Simulation summary

r²SCAN gives HfTiNb2O6N2 (#2) a volume of 11 Å³/atom. r²SCAN predicts that NaSrLaZn3O6 (#19) has a volume of 13 Å³/atom. r2SCANh gives Cd2Sn2GeTe3Se2 (#160) a volume of 30 Å³/atom. r2SCAN+rVV10 gives InGe3Te (#166) a volume of 27 Å³/atom. r²SCAN predicts that Ba2Pt2Au (#71) has a volume of 26 Å³/atom. r²SCAN predicts that SrCu4Sn2 (I4/mcm) has a volume of 18 Å³/atom. r²SCAN gives Sc3B3N (#164) (no spin) a volume of 12 Å³/atom. r2SCANh predicts that CaCdTi2O6 (#6) has a volume of 11 Å³/atom. r²SCAN predicts that V2ReMn (#123) has a volume of 14 Å³/atom. r²SCAN gives Cu3ZnS8 (R-3) a volume of 16 Å³/atom. r2SCAN+rVV10 gives InSb2 (P4/mmm) a volume of 29 Å³/atom. r²SCAN predicts that LaInSn3Se5 (#160) has a volume of 30 Å³/atom. r²SCAN gives Ga2GeTe (#122) a volume of 27 Å³/atom. r²SCAN gives LiMgPt (#216) a volume of 19 Å³/atom. r²SCAN gives Cs3SrSiS4Br (P21/c) a volume of 34 Å³/atom. HSE predicts that Fe4B6O13 (#121) has a volume of 9 Å³/atom. HSE predicts that Ca2Mg2AlON3 (P3m1) has a volume of 13 Å³/atom. r²SCAN gives MgBi2O (#53) a volume of 22 Å³/atom. r²SCAN gives KNaTaWO6 (#166) a volume of 12 Å³/atom. r²SCAN gives Na6Ti7O14 (#148) a volume of 11 Å³/atom. r²SCAN predicts that Hf2SiAsTe2 (#115) has a volume of 24 Å³/atom. r2SCAN+rVV10 predicts that Na2Pt (#224) has a volume of 39 Å³/atom. r²SCAN gives HgSiSb2 (#122) a volume of 30 Å³/atom. BEEF-vdW predicts that BaIr4Si4 (#87) has a volume of 18 Å³/atom.